Simulation summary

Sc7Zr2S11 in P-1
functional: r²SCAN+rVV10
rigidity modulus: 62 GPa
E-modulus: 153 GPa

MgCo2O3 in Immm
functional: r²SCAN+U
density: 5.51 g/cm^3
energy above the convex hull of competing phases: 0 meV atom⁻¹

CuI2 in P4_2/nmc
functional: r²SCAN+rVV10
average volume per atom: 31.9 Å³/atom

IrO(AsO4) in Pnna
functional: r²SCAN+rVV10
heat of formation: -0.95 eV atom⁻¹